Computed values

When the reaction Ru(cymene)(chd)* → Ru(chd)* + cymene* on Ru(0001) precovered with 5.0 O per nm² (1.59 nm² cell, chd: 1,3-cyclohexadiene, cymene: p-cymene) is calculated with rev-vdW-DF2 (remark: this method missed its lab check on clean surfaces' barriers; any barrier to entering the layer is left out; DFT didn't follow the whole path), the transition-state energy referenced to the vapour-phase reactant is -0.51 eV. When the reaction Rh(EtCp)(chd)* → Rh(cyclo[C(CHCH3)CHCHCHCH])(chd)* + H* on Rh(111) precovered with 5.7 NH per nm² (1.57 nm² cell, chd: 1,3-cyclohexadiene) is calculated with r2SCAN+rVV10//rev-vdW-DF2 (remark: the same calculation in rev-vdW-DF2 missed its lab check on clean surfaces' barriers; the barrier may be too high, as the path starts above the reactants' lowest state; any barrier to entering the layer is left out; the slab's lower magnetic state isn't used), the transition-state energy referenced to the vapour-phase reactant is -0.21 eV.